Computed values

- HfO2 (space group Pca21), tantalum-zirconium pair (TaHf–ZrHf), charge 0, spin 1/2, about C1 symmetry, nucleus: Hf with 7 O at 2.04 to 2.26 Å, 3.38 Å from the atom with the most spin: DD-PBE0 on HSE06 geometries (remark: hardly checked against measurements for such a metal; the electron may be partly the host's own; the isotropic part lacks core polarization) Hf-177 isotropic HFCC 13.2 MHz, ¹⁷⁷Hf anisotropic hyperfine parameter b (A∥ = a + 2b) -0.39 MHz